Crystal	System	Theory	Remark	Result
amorphous Ga-Zn-O with Ga:Zn = 1:5	12 Ga atoms, pristine structure from quench run 7	r²SCAN with semicore states	such values missed their lab check; a learned potential made the glass	absolute gallium-71 quadrupolar coupling C_Q averaged over all gallium atoms 16.9 MHz; mean absolute ⁷¹Ga C_Q of the 11 GaO4 sites 17.0 MHz
amorphous In-Ga oxide (In:Ga = 1:2)	48 Ga atoms, defect-free, quenched sample 5	LAK on r²SCAN geometries	such values missed their lab check; a learned potential made the glass	absolute gallium-71 quadrupolar coupling C_Q averaged over all gallium atoms 16.0 MHz; mean absolute ⁷¹Ga C_Q of the 21 GaO4 sites 16.6 MHz; mean absolute ⁷¹Ga C_Q of the 27 GaO5 sites 15.5 MHz